Calculated properties

According to GGA-PBEsol, C(i) in α-Al2O3 (charge -2) has a nearest-neighbor C–O distance of 1.51 Å, a spring constant for stretching between carbon and the closest oxygen atom of 18.8 eV/Å², a nearest-neighbor C–Al distance of 1.88 Å, a spring constant for stretching between carbon and the closest aluminum atom of 15.6 eV/Å², a distance between C and its 2nd closest neighboring Al atom of 1.96 Å and a radial C–Al force constant k_r (2nd closest neighbouring Al atom) of 9.7 eV/Å².